First-principles data

| Compound | Symmetry | Theory | Highest infrared-active longitudinal optical mode frequency [cm⁻¹] |
|---|---|---|---|
| Pb2CdUO6 | P21/c | r2SCAN | 645 |
| Mn4Y8Ba5O21 | I4/m, #87 | r2SCAN+U and HSE06 | 606 |
| inverse spinel nickel gallate | P4_122, #91 | r2SCAN+U and PBEsol+U | 713 |
| Ruddlesden-Popper Sr3Fe2O6 | I4/mmm | PBEsol+U | 674 |